SiH2 adsorbed on Ru(10-11) | rev-vdW-DF2 (remark: some starts fell apart, so it may be short-lived) | q_Bader(ads) 0.28 e | ΔΦ_ads at an area of 0.93 nm² per adsorbate -0.18 eV | maximum harmonic vibrational wavenumber of the adsorbate 2121 cm^-1
MoH2Cp2 adsorbed on Mo(110) precovered with 4.6 NH per nm², surface cell area 1.75 nm² | rev-vdW-DF2 | q_Bader(ads) -1.67 e | ΔWF on adsorption -0.49 eV | maximum harmonic vibrational wavenumber of the adsorbate 3150 cm^-1
CH3OH(ads) on CH2CHCH2-precovered Rh(111) with a CH2CHCH2 areal density of 3.0 × 10^14 cm⁻², surface cell area 1.01 nm² | rev-vdW-DF2 | q_Bader(ads) -0.07 e | ΔWF on adsorption 0.16 eV | maximum harmonic vibrational wavenumber of the adsorbate 3291 cm^-1